Computed values

| Crystal | Space group | System | Functional | Remark | Result |
|---|---|---|---|---|---|
| amorphous indium gallium oxide with an atomic In:Ga ratio of 2:1 | - | O atom (bonded to 3 In and 1 Ga; 3.94 Å from the defect) at an O vacancy with one H 2.6 Å away (charge -1; as H on metal; the missing O was bonded to 2 In and 1 Ga; the metals nearest to the vacant site are In at 1.4 Å, In at 1.9 Å, Ga at 2.2 Å, In at 3.4 Å and In at 3.4 Å) | r2SCAN meta-GGA | such values missed their lab check; a learned potential made the glass; metals trap two of the electrons, and in HSE06 such forms are almost never as stable as charge +1 | C_Q(¹⁷O) -1.93 MHz; EFG tensor asymmetry 0.72 |
| NH2 on the Rh(211) surface at a hexafluoroacetylacetonate precoverage of 1.7 nm⁻² | - | 1.78 nm² cell, hfac: hexafluoroacetylacetonate | rev-vdW-DF2 | the layer has a lower arrangement that the search missed; the search may have missed a lower arrangement of the layer | nearest-neighbour N_ads–Rh_surf distance 2.04 Å; N–H bond length in the adsorbate 1.02 Å |
| ZnO (space group P63mc) doped with 2.6×10²¹ cm⁻³ Ge (6.25% of the Zn sublattice) | - | periodic charge-neutral dopants, lattice of the undoped crystal from r2SCAN, site point group m, no spin-orbit coupling | LAK on r2SCAN geometries | not checked against measurements | CB velocity ratio (doped/undoped, corrected for zone folding, at the E_F expected for 1 e⁻ per dopant) 0.87; spectral weight of the unfolded conduction band at the hypothetical E_F for n = N_dopant 68 %; germanium admixture in the conduction band at the level reached if each dopant gave one electron 5.7 %; projection of the pristine host conduction band onto the atom the dopant replaces, at the Fermi energy assuming one electron per dopant 2.7 % |
| amorphous InGaZnO_x (In/Ga/Zn molar ratio 1/4/1) | - | O atom (bonded to 1 In, 1 Ga and 1 Zn; 2.77 Å from the defect) at an O vacancy holding one H (charge -1; as H on metal; the missing O was bonded to 2 Ga and 1 Zn; nearest metals Zn at 1.6 Å, Ga at 1.7 Å, Ga at 1.9 Å, Ga at 3.2 Å and Ga at 3.2 Å) | HSE06 on r2SCAN geometries | such values missed their lab check; a learned potential made the glass; metals trap two of the electrons, and in HSE06 such forms are almost never as stable as charge +1 | C_Q(¹⁷O) 5.95 MHz |
| third transition state in the aqueous cleavage of the Si-Si bond of Si(SiH3)2F-SiH3 (a cluster model of silicon) by F⁻ with NH4⁺ | - | 3 further explicit waters, etchant at 1 mol/L, its parts already together, associative path; at this point: Si-O forms and H transfer | ωB97M-V/SMD//B3LYP-D4 | - | IAO charge on the central Si atom 1.15 e; intrinsic atomic orbital (IAO) charge of the departing silicon -0.13 e; bond order (Wiberg) of the nascent Si–O bond 0.29 |
| dissociation of adsorbed SiH2Cl2 into adsorbed SiHCl2 and adsorbed H on the Si-terminated (011) surface of IrSi (b < a < c setting) precovered with 7.6 Si per nm² | - | surface cell area 1.57 nm² | rev-vdW-DF2 | this method missed its lab check on clean surfaces' barriers | activation energy from the adsorbed reactant 0.16 eV; apparent activation energy relative to the gas-phase reactant -0.27 eV; ΔE_TS relative to the clean surface (gas-phase reference for both) 0.13 eV |
| wurtzite AlN | #186 | C_N-C_N, charge +1, spin 1/2, about Cs symmetry, nucleus: N with 4 Al at 1.88 to 1.90 Å, 3.23 Å from the atom with the most spin, mean of 2 alike | PBEsol on HSE06 geometries | this charge is never the stable one | ¹⁴N isotropic hyperfine coupling constant 3.65 MHz; ¹⁴N dipolar HFCC A_dip (A∥ = A_iso + 2A_dip) 1.26 MHz; ¹⁴N quadrupole coupling constant e²qQ/h -0.34 MHz; net spin within the atom's Voronoi cell 0.024 electrons |
| β-Si3N4(0001) with NH2 and NH coverages of 6.0 and 6.0 nm⁻² | - | band of the N-H stretch of weakly hydrogen-bonded NH bonded to two Si (3 modes per cell) at the reacting site before the step N-H* + HfI4 → N-HfI3* + HI, cell area 1.5 nm² | DFT (PBEsol) | such values missed their lab check in r2SCAN+rVV10 | harmonic freq. (intensity-weighted avg.) 3161 cm^-1 |
| hydroxylated m-HfO2(-111) with 2.3 terminal and 2.3 bridging OH groups per nm² | - | band of the rock of CH3 bonded to Al and Hf (mixed with the rock of CH3 bonded to Al; 2 modes per cell) at the reacting site after the step O-H* + AlMe3 → O-AlMe2* + CH4, cell area 1.3 nm² | rev-vdW-DF2 | not checked against measurements; the product may have lower forms | absolute IR intensity A per cell (E-field perpendicular to the surface) 2.3 km/mol |
| α-cristobalite SiO2(101) surface with 4.9 single silanol groups/nm² | - | reaction Sn-O-H* + SiH(NMe2)3 → Sn-O-SiH(NMe2)2* + HNMe2 (next cycle's ligand exchange; following O-H* + SnCl4 → O-SnCl3* + HCl and then O-SnCl3* + H2O → O-SnCl2(OH)* + HCl and then O-SnCl2(OH)* + H2O → O-SnCl(OH)2* + HCl and then O-SnCl(OH)2* + H2O → O-Sn(OH)3* + HCl; the grafted Sn is bonded to one O and one OH of the surface), 1.63 nm² supercell | HSE06-D3(BJ)//r2SCAN+rVV10 | r2SCAN+rVV10 missed its lab check on barriers; a lower path may exist; the barrier may be largely the molecule's release from another site; the starting surface has a lower form | activation energy from the adsorbed state 0.54 eV; ΔE‡ relative to separated reactants -0.48 eV; backward activation energy from the adsorbed product complex 1.47 eV; maximum rise in energy from any state to a later one on the full reaction and desorption profile 0.68 eV |
| sphalerite-type CdTe | - | Ru_Cd defect, M_tot = 1 μ_B at q = +1, M_tot = 2 μ_B at q = 0, metastable state at q = 0 | HSE06 + one-dimensional multiphonon theory | from an extrapolated curve; other routes probably dominate; such values missed their lab check badly, and real capture can be far faster | direct non-radiative multiphonon capture cross-section for electrons at 300 K, defect initially in charge state +1 4.5e-22 cm²; direct non-radiative multiphonon capture cross-section for electrons at 450 K, defect initially in charge state +1 3.5e-20 cm²; electron trapping coefficient at 300 K via direct multiphonon emission, trap charge state +1 prior to capture 1.7e-14 cm³/s; activation energy of the electron capture cross-section near 300 K, charge state +1 0.32 eV |
| oxidation of the Ge–Se bond in the GeSe cluster model GeH2(OH)-SeGeH3 by H2O2 in aqueous solution | - | 3 extra explicit H2O, [etchant] = 1 M, multistep oxidation pathway | r2SCAN-D4/SMD//B3LYP-D4 | this method missed its lab check; B3LYP-D4 and ωB97M-V disagree, so the saddle may be misplaced | Gibbs free energy barrier at 25 °C (largest rise from the reactants or any preceding minimum) 71.6 kJ mol⁻¹; log10 k (Eyring, per bond, k in s⁻¹, 25 °C, 1 M etchant) 0.2 |
| ferroelectric LiNbO3 | - | vanadium incorporated on the niobium sublattice | HSE06 hybrid DFT | less sure for a partly filled d or f shell; the carriers may be the host's own; a charge may not be stable; the host's gap is unsure; this method missed its lab check | (0/2+) defect level above the top of the valence band 1.43 eV; (0/2+) defect level below the bottom of the conduction band 3.70 eV |
| the gas-phase protolysis MgCp2 + HCOOH → Mg(HCOO)Cp + CpH | - | - | transition-state theory with Eckart tunneling on ωB97M-V//ωB97X-D3(BJ) | this method missed its lab check on rates; overstated, as the saddle lies below the reactants | log10 of the fraction of collisions leading to reaction at 100 °C (high-pressure limit) -2.7; log10 of the fraction of collisions leading to reaction at 200 °C (high-pressure limit) -3.2; log10 of the fraction of collisions leading to reaction at 300 °C (high-pressure limit) -3.5; log10 of the fraction of collisions leading to reaction at 400 °C (high-pressure limit) -3.6 |
| amorphous Ga-Zn oxide (Ga:Zn = 5:1) | - | Ga atom (bonded to 5 O; 3.23 Å from the defect) at interstitial H (charge -1; as H on metal; nearest metals Ga at 1.7 Å, Zn at 1.7 Å, Ga at 3.0 Å, Ga at 3.1 Å and Ga at 3.2 Å) | r2SCAN meta-GGA | such values missed their lab check; a learned potential made the glass; usually not the lowest form at this charge; includes a lasting rearrangement of the glass | ⁷¹Ga C_Q -12.5 MHz; EFG tensor asymmetry 0.81 |
| near-interfacial O-DB (backed by 2 Hf, H added) in the amorphous HfO2/1L-WS2 stack | - | within non-crystalline HfO2, 1.4 Å from interface no. 2 | r2SCAN+rVV10 | one site in one model; this method missed its lab check | r(O-H) at charge 0 0.964 Å; harmonic O–H stretching wavenumber in charge state 0 3766 cm^-1; fundamental O-H stretch frequency (anharmonic), charge state 0 3590 cm^-1; harmonic O-D stretching-mode wavenumber in the 0 charge state 2742 cm^-1; anharmonic fundamental O–²H stretch wavenumber, charge state 0 2648 cm^-1 |